{"compound": "rhombohedral AlCdPTe", "space_group": "#160", "method": "PBEsol", "E_form [eV atom⁻¹]": -0.3}
{"compound": "rhombohedral Co₂Ru₃Si₅", "space_group": "#166", "method": "PBEsol", "E_form [eV atom⁻¹]": -0.6}
{"compound": "LaIrIn2", "space_group": "Cmcm", "method": "optB88-vdW", "remark": "doubtful: it includes the strain energy of another functional's geometry", "E_form [eV atom⁻¹]": -0.5}
{"compound": "orthorhombic AsSbSc₂", "space_group": "#74", "method": "PBEsol", "E_form [eV atom⁻¹]": -1.2}
{"compound": "orthorhombic CoTaTe₅", "space_group": "#63", "method": "rev-vdW-DF2", "remark": "doubtful: it includes the strain energy of another functional's geometry", "E_form [eV atom⁻¹]": -0.2}
{"compound": "rhombohedral Pt₃Se₅Te", "space_group": "#146", "method": "LDA", "remark": "doubtful: it includes the strain energy of another functional's geometry", "E_form [eV atom⁻¹]": -0.4}
{"compound": "tetragonal LiNi₈", "space_group": "#139", "method": "r2SCAN", "E_form [eV atom⁻¹]": 0.0}
{"compound": "monoclinic CrRbSe₂", "space_group": "#15", "method": "SevenNet-0 (machine-learned potential)", "E_form [eV atom⁻¹]": -0.8}
{"compound": "W3TiC2Ge2", "space_group": "P3m1", "method": "PBEsol", "E_form [eV atom⁻¹]": -0.2}
{"compound": "hexagonal AsFeTa", "space_group": "#189", "method": "HSE06", "remark": "doubtful: it relaxed to a cell whose proportions differ from the given one's by over 8%", "E_form [eV atom⁻¹]": -0.3}
{"compound": "rhombohedral Hg₄Mg₃Se₇", "space_group": "#160", "system": "R3m order with 14% unlike pairs", "method": "SevenNet-0 (machine-learned potential)", "E_form [eV atom⁻¹]": -0.6}
{"compound": "La4TiPS2", "space_group": "P2/m", "method": "r2SCAN", "E_form [eV atom⁻¹]": -1.4}
{"compound": "rhombohedral MgPbSSe", "space_group": "#166", "method": "r2SCAN", "E_form [eV atom⁻¹]": -1.1}
{"compound": "orthorhombic CoFe₅Pt₆", "space_group": "#71", "method": "PET-OMat-S (machine-learned potential)", "E_form [eV atom⁻¹]": -0.2}
{"compound": "monoclinic Ba₂O₂S₂Ti", "space_group": "#11", "method": "SOGGA", "remark": "doubtful: it includes the strain energy of another functional's geometry", "E_form [eV atom⁻¹]": -2.5}
{"compound": "Co8Ge", "space_group": "I4/mmm", "method": "AM05", "remark": "doubtful: it includes the strain energy of another functional's geometry", "E_form [eV atom⁻¹]": 0.0}
{"compound": "C4H3ClN2", "space_group": "P21/c", "method": "PET-MAD-S 1.6+D3(BJ) (machine-learned potential)", "E_form [eV atom⁻¹]": 0.0}
{"compound": "orthorhombic CuNiY", "space_group": "#51", "method": "HSE06", "remark": "doubtful: it includes the strain energy of another functional's geometry", "E_form [eV atom⁻¹]": -0.3}
{"compound": "orthorhombic AsGe₂P", "space_group": "#38", "method": "PET-MAD-S 1.6 (machine-learned potential)", "E_form [eV atom⁻¹]": 0.1}
{"compound": "trigonal BaIrO₆Sn", "space_group": "#149", "method": "r2SCAN", "E_form [eV atom⁻¹]": -1.7}
{"compound": "monoclinic C₅H₅ClIN", "space_group": "#11", "method": "LDA", "remark": "doubtful: it includes the strain energy of another functional's geometry", "E_form [eV atom⁻¹]": -0.2}
{"compound": "monoclinic Ge₅Si", "space_group": "#11", "method": "PBEsol", "E_form [eV atom⁻¹]": 0.0}
{"compound": "trigonal Al₃CuSc₂", "space_group": "#156", "method": "HSE06", "E_form [eV atom⁻¹]": -0.5}
{"compound": "tetragonal AuGaSe₄Zn₂", "space_group": "#121", "method": "r2SCAN", "E_form [eV atom⁻¹]": -0.6}